Formula, Symmetry, System, Method, Remark, net magnetization [μB/atom]
SrMn₂NAs, No. 63, -, DFT (PBEsol), -, 0.00
Co₃Si, No. 225, -, DFT (PBEsol), -, 0.93
CrFe₂Ir₉, No. 164, -, PBEsol+SOC, -, 0.57
BaVO₂, No. 166, -, HSE06 hybrid DFT, not the ground state, 0.75
CoNi₂In₂, No. 156, -, optPBE-vdW, -, 0.26
MnIn₂, No. 123, -, AM05, -, 0.95
manganese gallium selenide (MnGa₂Se₄), No. 82, -, v2-sregTM, -, 0.71
TiReSeTe3, P3m1, -, r2SCAN+rVV10, doubtful, 0.06
Mn₂CuGe, No. 123, -, r2SCAN+SOC, -, 1.59
MnCo₂Bi, No. 71, -, HSE12s, -, 2.13
Mn3ZnS2Te2, Pm, +2.4% shear strain between [001] and [010], DFT (PBEsol), -, 0.00
CoNi5Al2, I4/mmm, -, HSE06 hybrid DFT, -, 0.51